Computed values

## Cd₂Pb₂S₃Te (Cm, no. 8)
GAM results
theoretical bandgap energy: 0.85 eV

## (101) PdSr₂ surface (I4/mcm, no. 140), slab thickness = 12.7 Å
r2SCAN+SOC results
work function Φ: 2.58 eV

## ErMn2Si2 (I4/mmm), (100) surface, 7.7 Å film
GGA-PBEsol results
density of states within about 0.2 eV of the Fermi energy: 1.782 states/eV per atom
degree of spin polarisation around EF: -72.22 %
largest local magnetic moment (spin contribution): 2.555 μB

## Pd₃PtTe₈ (P3̄m1, no. 164)
PET-OMat-S (machine-learned potential) results
lowest Γ-point phonon frequency excluding acoustic modes (imaginary reported as negative): 23.38 1/cm